Calculated properties

Within HSE06, a thin (11-20)-oriented layer of Fe1 O2 Pt1 (about 8 Å thick, orientation given in the ordered crystal's axes, with cobalt in place of the outermost iron) (remark: doubtful: the cells may be in different spin or electronic states, so their differences needn't come from the stated change) is found to have a density of states within about 0.2 eV of the Fermi level of 0.116 states/eV per atom and a spin polarisation near the Fermi level of 53.65 %.

The (110) surface of WSnS3Se (Imm2) (5.1 Å film) was studied in HSE06 (remark: doubtful), where its density of states within about 0.2 eV of the Fermi level equals 0.258 states/eV per atom.

Au5 Cu6 Ni1 (Cmmm) was studied in r2SCAN, where its density of states within about 0.4 eV of the Fermi level equals 0.310 states/eV per atom.

Within r2SCAN, a V_O× center (next to 1 Hf and 2 Ti) in Hf1 Nb1 O8 Ti2 (C222) (supercell size: 36 atoms) is found to have a mean outward shift of the defect site's first shell of neighbours of 0.043 Å and a largest shift of a host atom of 0.091 Å.

Within r2SCAN, the (100) surface of Si2GeSn (Ama2) (8.0 Å film, hydrogen-capped) is found to have a calculated smallest direct gap of 1.211 eV.

Within r2SCAN+SOC, La1 Mg8 (110) (I4/mmm) (t_film = 20.3 Å) is found to have a work function of 3.40 eV.

As1 In4 N1 Sb2 (Pm) was studied in PET-OMat-S (machine-learned potential), where its bulk modulus equals 46 GPa.

Within RS-DDH, a neutral Al vacancy (next to 4 P) in Ga2Al2P3As (P3m1) (32-atom cell) (remark: doubtful: the moment doesn't fit the electron count, so bands are partly filled on this k-mesh) is found to have a calculated widest gap near the Fermi level of 1.119 eV, a calculated gap between filled and empty levels of 0.000 eV, a net spin moment of the cell of 1.5 μB and a largest spin moment on one atom of 0.299 μB.

A Cu_Rh center (site 2 of 3) in Rh3 Ru11 (P3m1) (11.1% Cu doping) was studied in r2SCAN (remark: doubtful: the differences between the cells may be largely numerical noise or rounding), where its density of states within about 0.4 eV of the Fermi level equals 0.919 states/eV per atom.

Within r2SCAN, a neutral Al vacancy in Pt5AlSn (P4/mmm) (28-atom cell) is found to have a mean outward shift of the defect site's first shell of neighbours of -0.103 Å and a largest shift of a host atom of 0.107 Å.

A neutral C vacancy (site 2 of 4) in Si7C4Ge3 (P1) (28-atom cell) was studied in r2SCAN, where its density of states within about 0.4 eV of the Fermi level equals 0.117 states/eV per atom.

A Sc_Zn× center in ordered Mg0.5Zn0.5Sc (P4/mmm) (32-atom supercell, elemental reference states) was studied in HSE06 (remark: doubtful: it includes the strain energy of another functional's geometry), where its defect formation energy equals 1.49 eV.